At the HSE06 on r2SCAN geometries level, Be-doped SiGe (F-43m, 6.25% of Ge sites substituted, 1.5×10²¹ cm⁻³) (long-range-ordered alloy, regularly spaced neutral dopants, constrained to the pristine r2SCAN cell, no SO coupling) (remark: not checked against measurements) shows a depth of the Fermi level below the VBM (pristine host, same hole density, compensating jellium) of 0.686 eV.